Calculated properties

Within DD-RSH-CAM with spin-orbit coupling, double perovskite Sr2CdWO6 (space group P21/c, no. 14) is found to have a calculated Eg of 5.8 eV. Within r2SCAN meta-GGA, AcTe2S (space group Cmcm) is found to have a volume per atom of 31 Å3/atom. Within r2SCAN meta-GGA, Sc5Se4S (space group I4/m) is found to have a density of 4.78 g/cm3, a formation energy ΔEcp relative to the most competing phases of 36 meV atom⁻¹, an E_coh per atom of 5.19 eV per atom and a density of states at the Fermi level of 0.38 per eV per atom. Interstitial N in Pd4Ge (space group P-1) was studied in r2SCAN meta-GGA, where its Eb of one added N atom equals -2.01 eV, its lattice volume expansion due to a single nitrogen interstitial equals 9.3 Å³ and its net cell magnetic moment change ΔM for one added N atom equals 0.00 μ_B. tetragonal Th2ScGa2 (space group P4/mbm, no. 127) was studied in r2SCAN meta-GGA, where its density equals 8.48 g/cm3, its formation energy ΔEcp relative to the most competing phases equals 0 meV atom⁻¹, its E_coh per atom equals 4.87 eV per atom and its density of states at the Fermi level equals 0.90 per eV per atom. The (130) surface of HfPtZn (space group Cmcm) was studied in DFT (PBEsol), where its work function Φ equals 4.3 eV. PtIn (space group P6/mmm) was studied in r²SCAN+rVV10, where its total magnetic moment per atom equals 0.0 μB per atom. Within GW (G0W0@r²SCAN), 3C-AlN (start: r²SCAN) is found to have a calculated Eg of 5.3 eV. In the lab, AlN (F-43m) shows a band gap of 5.4 eV (zincblende, 0 K). Within r²SCAN+rVV10, the (110) surface of ZrIn (space group P4/mmm) is found to have a work function Φ of 4.0 eV. Within r2SCAN meta-GGA, Mg3Au6Zn (space group P21/m) is found to have a calculated Eg of 0.0 eV. Within HSE06 hybrid DFT, orthorhombic Sr8Cu16O15S (space group Fmm2, no. 42) is found to have a calculated Eg of 3.1 eV. Within r2SCAN meta-GGA, hexagonal Ta2V3Os(11-23) surface (space group P63/mmc, no. 194) is found to have a γ_surf of 3.4 J/m2.